Calculated properties

formula & symmetry & system & method & remark & result \\
\hline
Al4CuRu & P4/nmm & Mn_Ru center, substituted fraction x = 1/4 & PBE & - & D(E) averaged from about 0.4 eV below to about 0.4 eV above EF 0.501 states/eV per atom; spin polarization around the Fermi energy -12.05 %; largest single-site spin moment (m_max) 2.402 Bohr magnetons \\
Ta2Mo2S7Se & P3m1 & neutral v_Mo center (site 1 of 2), 36-site supercell & PBE+D3(BJ) & - & D(E) averaged from about 0.4 eV below to about 0.4 eV above EF 0.395 states/eV per atom \\
GaAlNb6 & Pm-3 & - & r2SCAN & - & D(E) averaged from about 0.4 eV below to about 0.4 eV above EF 1.176 states/eV per atom \\
ScZn2 & I41/amd & - & LDA & - & D(E) averaged from about 0.4 eV below to about 0.4 eV above EF 0.653 states/eV per atom \\
Se & Pm-3m & I_Se center, substituted fraction x = 1/64 & r2SCAN & - & D(E) averaged from about 0.4 eV below to about 0.4 eV above EF 0.499 states/eV per atom \\
CdGeN2 & P3m1 & - & PBE+rVV10L & doubtful & D(E) averaged from about 0.4 eV below to about 0.4 eV above EF 0.114 states/eV per atom \\
TiTaVMoSi8 & Pmm2 & - & r2SCAN & - & D(E) averaged from about 0.4 eV below to about 0.4 eV above EF 0.425 states/eV per atom \\
NiPt2Fe & P4/mmm & - & PW91 & - & D(E) averaged from about 0.4 eV below to about 0.4 eV above EF 0.918 states/eV per atom; spin polarization around the Fermi energy -47.14 %; largest single-site spin moment (m_max) 3.212 Bohr magnetons \\
WTaN2 & Pmm2 & Sb_W center, Sb doping level: 25% & rSCAN & - & D(E) averaged from about 0.4 eV below to about 0.4 eV above EF 0.309 states/eV per atom \\
AlRu & R-3m & - & WC & - & D(E) averaged from about 0.4 eV below to about 0.4 eV above EF 0.729 states/eV per atom \\
Nb5S8 & C2/m & - & LDA & - & D(E) averaged from about 0.4 eV below to about 0.4 eV above EF 0.418 states/eV per atom \\
Nb4TaN5 & Amm2 & C_N center (site 3 of 5), C doping level: 20% & PBEsol & - & D(E) averaged from about 0.4 eV below to about 0.4 eV above EF 0.333 states/eV per atom \\
Ni2PdPtSi3Ge & Pm & - & PBE & - & D(E) averaged from about 0.4 eV below to about 0.4 eV above EF 0.309 states/eV per atom \\
InV2C & P6_3/mmc & biaxially strained by +1.5% in the ordered crystal's own (0001) plane & PBEsol & - & D(E) averaged from about 0.4 eV below to about 0.4 eV above EF 0.695 states/eV per atom \\
Al3Ga2 & C2/m & - & PBE+D3 & doubtful & D(E) averaged from about 0.4 eV below to about 0.4 eV above EF 0.371 states/eV per atom \\
Sn2CuAu & P3m1 & In_Sn center (site 1 of 6), In doping level: 16.7% & PBEsol & - & D(E) averaged from about 0.4 eV below to about 0.4 eV above EF 0.336 states/eV per atom \\